monoclinic MgCdHgTe₃ in Cm, #8, Al_Hg center, sublattice concentration 1/6 / DFT (r2SCAN) (remark: doubtful) / substitution energy: 0.05 eV
A15 triniobium tin in Pm-3n, #223, Be_Sn center, sublattice concentration 1/8 / hybrid DFT (HSE06) / substitution energy: 1.76 eV
SbSeCl, Br_Cl center in a sheet, sublattice concentration 1/12 / r2SCAN+D3(BJ) (remark: doubtful) / ionisation energy: 5.97 eV
rhombohedral Sb₂S₂Te in R3m, #160, free-standing 2D crystal, thickness 1 layer / r2SCAN+D3(BJ) / cleavage energy: 0.37 J/m²
tetragonal Y₃PSb₂ in I4/mmm, #139 / DFT (r2SCAN) / formation enthalpy: -1.51 eV atom⁻¹
wurtzite cadmium telluride in P6₃mc, #186, substitutional vanadium impurity at the Cd site, sublattice concentration 1/18 / r2SCAN+rVV10 / net spin magnetization integrated over the cell: 3 μ_B / highest spin moment of any atom: 2.684 μ_B
monoclinic K₂NaInAs₂ in C2/c, #15, K_In (q = 0) center, 24 atoms per supercell / DFT-LDA (remark: doubtful: the moment doesn't fit the electron count, so bands are partly filled on this k-mesh) / net spin magnetization integrated over the cell: 1.142 μ_B / highest spin moment of any atom: 0.121 μ_B
hexagonal Mn₃Ge in P6₃/mmc, #194, (10-11)-oriented surface, thickness t = 15.0 Å / HISS (remark: doubtful) / E_vac − EF: 3.90 eV
hexagonal Mn₃Sn in P6₃/mmc, #194, (0001)-oriented surface, thickness t = 6.4 Å / DFT (r2SCAN) (remark: doubtful: it includes the strain energy of another functional's geometry) / surface formation energy: 1.16 J/m²
rhombohedral Na₂PbMnBr₆ in R3, #146, V_Na (q = 0) center (site 1 of 2), 30 atoms per supercell / DFT (PBEsol) / net spin magnetization integrated over the cell: 14 μ_B / highest spin moment of any atom: 4.396 μ_B
monoclinic Sr₅Ga₂ in C2/c, #15, (001)-oriented surface, thickness t = 4.0 Å / r2SCAN+SOC (remark: doubtful: it includes the strain energy of another functional's geometry) / surface formation energy: 0.50 J/m²
tetragonal LaCdInGaAl₄ in P4mm, #99 / DFT (PBEsol) / formation enthalpy: -0.15 eV atom⁻¹